Simulation summary

Mg4Se3Te (Pm-3m, No. 221) was studied in DFT (r2SCAN), where its low-frequency dielectric constant equals 26.4. Al3In2P5 (I-4m2, No. 119) was studied in DFT-PBEsol, where its low-frequency dielectric constant equals 11.7. N2O3Sc4 (C2/m, No. 12) was studied in DFT-PBEsol, where its low-frequency dielectric constant equals 22.1. RaMgPH (P3m1) (-1% biaxial strain in the (0001) plane) was studied in DFT-PBEsol, where its low-frequency dielectric constant equals 14.8. Within DFT-PBEsol, BeS2 (Pa-3, No. 205) is found to have a low-frequency dielectric constant of 19.0. AgCu2PS4 (I-42m, No. 121) was studied in DFT (r2SCAN), where its low-frequency dielectric constant equals 10.0. Zn4SSe3 (Cm) (-0.5% biaxial strain in the (001) plane) was studied in DFT-PBEsol, where its low-frequency dielectric constant equals 10.0. Within DFT-PBEsol, Ge3N4Si (Pm, No. 6) is found to have a low-frequency dielectric constant of 10.4. AgN2P (I-42d, No. 122) (at 12 GPa) was studied in DFT-PBEsol, where its low-frequency dielectric constant equals 10.8. Ba2CaZn3O3S3 (R3) (-4.5% biaxial strain in the (0001) plane, other dimensions held) was studied in DFT (r2SCAN), where its low-frequency dielectric constant equals 9.8. AlGa3O8Zn2 (R-3m, No. 166) (+1.5% biaxial strain in the (0001) plane) was studied in DFT (r2SCAN), where its low-frequency dielectric constant equals 10.6. Within DFT (r2SCAN), AlCsS2 (C2/c, No. 15) (+1.6% uniaxial strain along [010]) is found to have a low-frequency dielectric constant of 7.1.